Crystal	Symmetry	Case	Method	Remark	Isotropic component of the ¹⁷⁷Hf hyperfine tensor [MHz]	¹⁷⁷Hf anisotropic hyperfine parameter b (A∥ = a + 2b) [MHz]
o-HfO2	#29	(Si_Hf + Si_Hf) complex, charge +1, spin 1/2, about C1 symmetry, nucleus: Hf with 7 O at 2.09 to 2.26 Å, 3.71 Å from the atom with the most spin	HSE	a lower, rearranged state exists; the electron may be partly the host's own; the isotropic part lacks core polarization	-4.22	0.23